Simulation summary

crystal; system; method; d(O_ads–Ti_surf), shortest [Å]; h(Ru) of the precursor above the uppermost heavy atom of the unperturbed layer [Å]; sum of the Bader net atomic charges over the adsorbed molecule [e]
clean (100)-oriented TiN surface; "RuO4 adsorbed on a full inhibitor layer of ethanethiol (bound by EtSH → C2H5S* + ½ H2; 5.0 per nm²), less one molecule per cell,, lateral cell area: 1.78 nm²"; r2SCAN+rVV10; 1.72; -1.9; -1.75